* Pb3SSe2 in Immm: HSE06 calculated energy gap 0.9 eV
* SnSi4C5 in R3m, -0.8% uniaxial strain along [0001]: GFN1-xTB (tight binding) cell volume per atom 12 Å³/atom
* strontium zirconium titanium oxide Sr2ZrTiO6 in Amm2: MACE-MPA-0 (machine-learned potential) modulus of rigidity (Hill average) 46.67 GPa, Hill Young's modulus EH 124.3 GPa, Poisson's ratio (Voigt–Reuss–Hill average) 0.332, isotropic aggregate VP 6.127 km/s, polycrystalline transverse sound velocity 3.076 km/s, ΘD (elastic) 428.1 K
* cubic Rb2Se, ε_biax = +1.6% in the (110) plane: r2SCAN+D3(BJ)-ATM static relative permittivity 6
* ordered AlP0.4As0.6 in R3m: PBE formation energy from the elements -0.5 eV/atom
* 1T-HfS2: r2SCAN+rVV10 lowest optical phonon frequency at Γ (imaginary shown as negative) 158.1 1/cm
* ordered Nb0.5Ta0.5Si in Cmmm: PET-MAD-S 1.6 (machine-learned potential) lowest optical phonon frequency at Γ (imaginary shown as negative) -121.0 1/cm
* WSeTe, isolated sheet: PBE mean nearest-neighbour distance 2.620 Å, thickness t measured between outermost atomic centres 3.499 Å, a 3.438 Å, average distance from the W site to its 6 nearest neighbors 2.647 Å